- reaction Co(acac)2(g) + Si2H6(g) → CoSi2(s) + 6/5 CH2CCCCH2(g) + 4 CO(g) + 38/5 H2(g), acac: acetylacetonate: r2SCAN+rVV10//rev-vdW-DF2 (remark: this method missed its lab check, putting depositions too far uphill) reaction energy (electronic) 10.32 eV, free energy of reaction, ΔG_r, at 200 °C and a partial pressure of 1 bar for each gas 1.77 eV, free energy of reaction, ΔG_r, at 300 °C and a partial pressure of 1 bar for each gas 0.30 eV, free energy of reaction, ΔG_r, at 400 °C and a partial pressure of 1 bar for each gas -1.18 eV
- reaction Ti(C6H6)2(g) + (CH3)3CNH2(g) → TiN(s) + 2 C6H6(g) + CH3C(CH2)CH3(g) + 3/2 H2(g): rev-vdW-DF2 (remark: this method missed its lab check, putting depositions too far uphill) reaction energy (electronic) -2.17 eV, free energy of reaction, ΔG_r, at 200 °C and a partial pressure of 1 bar for each gas -4.10 eV, free energy of reaction, ΔG_r, at 300 °C and a partial pressure of 1 bar for each gas -4.42 eV, free energy of reaction, ΔG_r, at 400 °C and a partial pressure of 1 bar for each gas -4.75 eV
- reaction Ni(Me-amd)2(g) + BH3(g) → Ni(s) + BH2N(C(CH3)(NCH3))(CH3)(g) + HMe-amd(g), HMe-amd: N,N'-dimethylacetamidine, Me-amd: N,N'-dimethylacetamidinate: rev-vdW-DF2 (remark: this method missed its lab check, putting depositions too far uphill) reaction energy (electronic) -2.80 eV, free energy of reaction, ΔG_r, at 200 °C and a partial pressure of 1 bar for each gas -2.65 eV, free energy of reaction, ΔG_r, at 300 °C and a partial pressure of 1 bar for each gas -2.65 eV, free energy of reaction, ΔG_r, at 400 °C and a partial pressure of 1 bar for each gas -2.64 eV
- reaction 5 Ni(Me-amd)2(g) + 7/2 Al(CH3)3(g) → Ni5Al3(s) + 1/2 Al(Me-amd)(CH3)2(g) + 19/2 CH3CHNCH3(g) + 19/2 HCN(g) + 19/2 CH4(g), Me-amd: N,N'-dimethylacetamidinate: r2SCAN+rVV10//rev-vdW-DF2 (remark: this method missed its lab check, putting depositions too far uphill) reaction energy (electronic) 3.30 eV, free energy of reaction, ΔG_r, at 200 °C and a partial pressure of 1 bar for each gas -11.56 eV, free energy of reaction, ΔG_r, at 300 °C and a partial pressure of 1 bar for each gas -14.35 eV, free energy of reaction, ΔG_r, at 400 °C and a partial pressure of 1 bar for each gas -17.10 eV